Simulation summary

With r2SCAN+rVV10, we obtain for a freestanding sheet of monoclinic MnGeCl4 in C2/m (1L) a net magnetic moment μ of 0.83 μB/atom.
Calculations on the (100) monoclinic PtNi2 surface in C2/m (3.9 Å slab) with N12 yield a net magnetic moment μ of 0.66 μB/atom.
With r2SCAN+rVV10, we obtain for the (10-11) rhombohedral Fe4Co3 surface in R-3m (10.1 Å slab) a net magnetic moment μ of 2.46 μB/atom.
With PBEsol, we obtain for the (110) surface of ErS in Fm-3m (9.7 Å film) (remark: not the ground state) a net magnetic moment μ of 1.16 μB/atom.
Calculations on the (101) tetragonal BaMn2Bi2 surface in I4/mmm (4.3 Å slab) with PBEsol (remark: not the ground state) yield a net magnetic moment μ of 1.57 μB/atom.
Calculations on monoclinic Ag3Co3Al2 in Pm with PBEsol yield a net magnetic moment μ of 0.45 μB/atom.
With LDA, we obtain for D019 WCo3 in P6_3/mmc a net magnetic moment μ of 0.16 μB/atom.
With PBEsol, we obtain for the (001) monoclinic FrVTe2 surface in C2/c (5.6 Å slab) a net magnetic moment μ of 0.50 μB/atom.
Calculations on triclinic VSnSe4 in P-1 with rVV10 yield a net magnetic moment μ of 0.13 μB/atom.
Calculations on a (10-10) film of Mg2Eu (about 11 Å thick, with Ca for the outermost Eu) with r²SCAN yield a net magnetic moment μ of 1.30 μB/atom.
Calculations on triclinic BaVSn2F8 in P-1 with r²SCAN yield a net magnetic moment μ of 0.25 μB/atom.
With PBEsol, we obtain for tetragonal MnCuO2 in I4_122 a net magnetic moment μ of 0.85 μB/atom.
Calculations on orthorhombic Na2ZnCuF6 in Amm2 with r²SCAN yield a net magnetic moment μ of 0.10 μB/atom.
Calculations on the (100) tetragonal BaMnCoP2 surface in I-4m2 (7.6 Å slab) with optB88-vdW yield a net magnetic moment μ of 0.47 μB/atom.
With vdW-DF-C09, we obtain for the (010) surface of Fe2HfSi2 in Pbcm (3.5 Å film) a net magnetic moment μ of 0.17 μB/atom.
With OFR2, we obtain for tetragonal FePt3 in I4/mmm a net magnetic moment μ of 0.98 μB/atom. Measurements on FePt3 (disordered, Fm-3m) find a saturation moment per atom of 1 μB (disordered by plastic deformation, 24.9 at.% Fe).
Calculations on orthorhombic Ir2Co4Pt in Imm2 with PBEsol (remark: doubtful) yield a net magnetic moment μ of 0.73 μB/atom.
With PBEsol, we obtain for monoclinic TlCuBiCl6 in C2 a net magnetic moment μ of 0.11 μB/atom.
With optB86b-vdW, we obtain for the (100) tetragonal MoCo2Ni surface in I-4m2 (7.1 Å slab) a net magnetic moment μ of 0.41 μB/atom.
Calculations on a freestanding sheet of monoclinic Tl2ReBr6 in C2/m (1L) with LDA (remark: not the ground state) yield a net magnetic moment μ of 0.33 μB/atom.
Calculations on monoclinic Fe2Pt4Pd3 in C2/m with PBEsol yield a net magnetic moment μ of 0.91 μB/atom.
Calculations on monoclinic Fe3Pd4Ni2 in C2/m with optB88-vdW yield a net magnetic moment μ of 1.28 μB/atom.
With HSE06, we obtain for the (100) surface of Sc2Mn2CSi2 in I4/mmm (5.7 Å film) a net magnetic moment μ of 1.07 μB/atom.
With HSE06, we obtain for the (11-20) trigonal LiMnIrO6 surface in P312 (10.0 Å slab) a net magnetic moment μ of 0.44 μB/atom.
With optB86b-vdW, we obtain for orthorhombic KLa2MnO5 in Immm a net magnetic moment μ of 0.44 μB/atom.
With rMS-RPBEl, we obtain for the (110) tetragonal Ti2Ag3 surface in P4/nmm (9.4 Å slab) a net magnetic moment μ of 0.37 μB/atom.
With PBEsol+SOC, we obtain for a film, in (110) orientation, of RhPt4 (thickness ≈ 9 Å, indexed as {210} in the underlying cubic cell, Ni substituted for the outermost Pt) a net magnetic moment μ of 0.17 μB/atom.
Calculations on Co3Pt2Ni4 in C2/m with PBEsol yield a net magnetic moment μ of 0.97 μB/atom.
With PBEsol, we obtain for a film, in (010) orientation, of RuIrCo3 (thickness ≈ 7 Å, indices referred to the ordered cell, Mn substituted for the outermost Co) (remark: doubtful) a net magnetic moment μ of 0.61 μB/atom.
Calculations on cubic MnCoPtAl in F-43m with PBEsol yield a net magnetic moment μ of 1.25 μB/atom.
With PBEsol+SOC, we obtain for the (100) tetragonal U2Pt2In surface in P4/mbm (7.7 Å slab) (remark: not the ground state) a net magnetic moment μ of 0.80 μB/atom.
Calculations on the (110) monoclinic Co2Pd3Ni4 surface in C2/m (10.2 Å slab) with HSE06 yield a net magnetic moment μ of 0.97 μB/atom.